Within PET-OMat-S (machine-learned potential), Al4Cu2PtRu (Cmm2) is found to have a formation enthalpy of -0.6 eV/atom. NaLiSi$_4$N$_6$ (No. 8) was studied in optB88-vdW, where its formation enthalpy equals -1.3 eV/atom.